First-principles data

Ca3Mg2Sb2Te2 (space group R-3m) was studied in DD-RSH-CAM with spin-orbit coupling, where its calculated band gap equals 1.79 eV.
CeRu3C (space group Pm-3m) was studied in r2SCAN, where its volume equals 14.4 Å³/atom.
the LuRuGa(210) surface (space group Pnma) was studied in RPBE, where its adsorption energy of C by RPBE equals 2.46 eV, its adsorption energy of O by RPBE equals -1.30 eV and its adsorption energy of C less that of O by RPBE equals 3.77 eV.
Within HSE (33% exact exchange) defect energies in mass action, a crystal of GaP with beryllium doping of 10^17.4 per cm³, thermally annealed at 375 °C following 1000 °C growth at anion share 0 under hydrogen at 10^−1.5 bar is found to have a log10 of the holes per cm³ of 17.36, a log10 of the compensating charge per cm³ of 12.31, a log10 of the solubility per cm³ of 18.83 and a supersaturation of -0.687 eV.